Formula, Symmetry, System, Theory, Remark, Result
hexagonal lanthanum oxide, P-3m1, "substitutional silicon on the lanthanum site adjacent to substitutional nitrogen on the oxygen site, net charge +3, oxygen site of coordination number 4, defect symmetry C1", DFT-r2SCAN, -, N–O bond length at the defect 1.370 angstrom; ⟨d(Si–O)⟩ over 3 O neighbors of the defect Si 1.637 angstrom; net μ_spin 1 μB
bixbyite indium oxide, -, "substitutional nitrogen on the oxygen site adjacent to substitutional magnesium on the indium site, defect charge +1, C1 point symmetry", PBEsol at r²SCAN's lattice, -, N–O bond length at the defect 1.369 angstrom; ⟨d(Mg–O)⟩ over 2 O neighbors of the defect Mg 2.024 angstrom
ordered Hf0.5Zr0.5O2, Pc, "substitutional tungsten on the hafnium site adjacent to substitutional nitrogen on the oxygen site, polar orthorhombic phase, alternating Hf and Zr (001) planes, +3 charge state, 3-fold coordinated O site, C1 symmetry", HSE06 at r²SCAN's lattice, the structure may be metastable in r2SCAN, N–O bond length at the defect 1.437 angstrom
ferroelectric orthorhombic hafnium oxide, -, "substitutional scandium on the hafnium site adjacent to substitutional nitrogen on the oxygen site, net charge +1, oxygen site of coordination number 3, defect symmetry C1", RPBE at r²SCAN's lattice, -, N–O bond length at the defect 1.411 angstrom